DFT results

r²SCAN0 gives a Hf-for-vanadium substitution (Hf_V) (site 3 of 3) in Ba₂V₃O₉ (P2₁, #4) (1 out of 6) a computed E_LUMO − E_HOMO of 4.744 eV, a total spin moment m_s of the cell of 1 Bohr magnetons and a largest on-site spin moment of 1.019 Bohr magnetons. DFT (r2SCAN) gives Bi substituting for Te in Cd3ZnSe2Te2 (Amm2) (1 in 8) a computed E_LUMO − E_HOMO of 0.000 eV. hybrid DFT (HSE06) gives a Se-for-O substitution (Se_O) (site 2 of 2) in AuPO₄ (C2/c, #15) (6.25% Se substitution) a computed E_LUMO − E_HOMO of 2.345 eV. hybrid DFT (HSE06) predicts that a Sn-for-As substitution (Sn_As) (site 2 of 6) in In₆GaPAs₆ (Cm, #8) (1 out of 18) has a computed E_LUMO − E_HOMO of 0.000 eV. MS1 predicts that neutral Sb on the In site (Sb_In) (site 1 of 3) in ordered In₀.₇₅Al₀.₂₅Sb (P3m1, #156) (simulation box of 32 atoms) has a computed E_LUMO − E_HOMO of 0.000 eV. mBEEF predicts that a Si-for-As substitution (Si_As) in β-As₂Te₃ (1 out of 14) has a computed E_LUMO − E_HOMO of 0.000 eV. hybrid DFT (HSE06) predicts that a Bi-for-Si substitution (Bi_Si) in Hg₄SiSe₆ (Cc, #9) (1 out of 4) (remark: doubtful: a missing or small moment may come from starting with too little spin, or none) has a computed E_LUMO − E_HOMO of 0.000 eV. DFT (r2SCAN) predicts that Pd substituting for Cu in Cu2ZnSnS4 (I-42m) (1 in 10) has a computed E_LUMO − E_HOMO of 0.000 eV. vdW-DF2 gives Bi₁₀Se₃ (R3̄m, #166) a computed E_LUMO − E_HOMO of 0.000 eV. SCAN+rVV10 predicts that the neutral In vacancy (V_In) (site 6 of 6) in In₆Al₂P₇Sb (R3m, #160) (simulation box of 48 atoms) (remark: doubtful: the moment doesn't fit the electron count, so bands are partly filled on this k-mesh) has a computed E_LUMO − E_HOMO of 0.000 eV. hybrid DFT (HSE06) gives W₂CrSe₄Te₂ (P3m1, #156) (remark: not the ground state; doubtful: the cells may be in different spin or electronic states, so their differences needn't come from the stated change) a computed E_LUMO − E_HOMO of 1.170 eV. DD-RSH-CAM predicts that neutral Sb on the In site (Sb_In) (site 3 of 3) in In₃Al₂AsSb₄ (Imm2, #44) (simulation box of 30 atoms) has a computed E_LUMO − E_HOMO of 0.222 eV. PBEsol+SOC gives an As-for-S substitution (As_S) in Al₂SSe₂ (I4₁md, #109) (1 out of 6) a computed E_LUMO − E_HOMO of 0.555 eV. hybrid DFT (HSE06) gives a Te-for-Se substitution (Te_Se) (site 2 of 2) in ordered HgS₀.₇₅Se₀.₂₅ (P3m1, #156) (1 out of 6) a computed E_LUMO − E_HOMO of 0.058 eV. HSE06+D3(BJ) gives a Si-for-In substitution (Si_In) in beta-InSe (1 out of 16) a computed E_LUMO − E_HOMO of 0.000 eV. DFT-PBEsol gives ordered Sn₀.₅Ge₀.₂₅Si₀.₂₅ (I4̄2d, #122) a computed E_LUMO − E_HOMO of 0.000 eV. vdW-DF2 predicts that the neutral Br vacancy (V_Br) (site 1 of 3) in ZrIBr₂ (Amm2, #38) (simulation box of 32 atoms) has a computed E_LUMO − E_HOMO of 0.000 eV. hybrid DFT (HSE06) gives the neutral Se vacancy (V_Se) (site 1 of 3) in Ag₂SnSe₃ (Fdd2, #43) (simulation box of 24 atoms) a computed E_LUMO − E_HOMO of 0.103 eV. WC gives a Ga-for-In substitution (Ga_In) in BaInSnH (P3m1, #156) (16.7% Ga substitution) a computed E_LUMO − E_HOMO of 0.172 eV. hybrid DFT (HSE06) predicts that a Zr-for-Hf substitution (Zr_Hf) (15-fold site) in Hf₂TiPd₄As₄ (P1, #1) (1 out of 6) has a computed E_LUMO − E_HOMO of 0.000 eV. RS-DDH predicts that the neutral Te vacancy (V_Te) in CsRbTe (P4/nmm, #129) (simulation box of 24 atoms) has a computed E_LUMO − E_HOMO of 1.822 eV. hybrid DFT (HSE06) gives a Sc-for-Ca substitution (Sc_Ca) (8-fold site) in Ca₃C₃Cl₂ (Cmcm, #63) (1 out of 12) a computed E_LUMO − E_HOMO of 0.976 eV, a total spin moment m_s of the cell of 1 Bohr magnetons and a largest on-site spin moment of 0.337 Bohr magnetons. MGGAC gives HgZnSTe (P3m1, #156) a computed E_LUMO − E_HOMO of 0.028 eV. TASK predicts that pilsenite (Bi₄Te₃) has a computed E_LUMO − E_HOMO of 0.000 eV. SG4 gives a neutral P interstitial in In7NP3As3 (Imm2) (28-atom cell) a computed E_LUMO − E_HOMO of 0.000 eV. DFT (LDA) gives Mg₁₁SbZn₆S₁₈ (P1, #1) a computed E_LUMO − E_HOMO of 0.143 eV. r²SCAN0 gives a Sb-for-Si substitution (Sb_Si) in orthorhombic Bi₂SiO₅ (Cmc2₁, #36) (1 out of 4) a computed E_LUMO − E_HOMO of 2.356 eV, a total spin moment m_s of the cell of 1 Bohr magnetons and a largest on-site spin moment of 0.200 Bohr magnetons. hybrid DFT (HSE06) gives a Cu-for-Zn substitution (Cu_Zn) in CdZnSeTe (Cc, #9) (1 out of 8) a computed E_LUMO − E_HOMO of 0.000 eV. r²SCAN+D3(BJ) predicts that a neutral Sc vacancy in ScAsS (P4/nmm) (48-atom cell) has a computed E_LUMO − E_HOMO of 0.000 eV. DD-r²SCANH gives the neutral P vacancy (V_P) (site 1 of 2) in Rb₂P₃ (Fmmm, #69) (simulation box of 30 atoms) a computed E_LUMO − E_HOMO of 1.382 eV, a total spin moment m_s of the cell of 1 Bohr magnetons and a largest on-site spin moment of 0.161 Bohr magnetons. hybrid DFT (HSE06) gives Cs2V5O13 (I4mm) a computed E_LUMO − E_HOMO of 2.209 eV and a largest on-site spin moment of 0.706 Bohr magnetons. hybrid DFT (HSE06) gives a P-for-N substitution (P_N) in La₂PtN₂ (I4/mmm, #139) (1 out of 10) a computed E_LUMO − E_HOMO of 0.000 eV.